- NbWGe2Si2 (Amm2), (010)-oriented surface, 7.0 Å thick layer: DFT-PBE average DOS within approximately ±0.2 eV of the Fermi level 0.704 states/eV per atom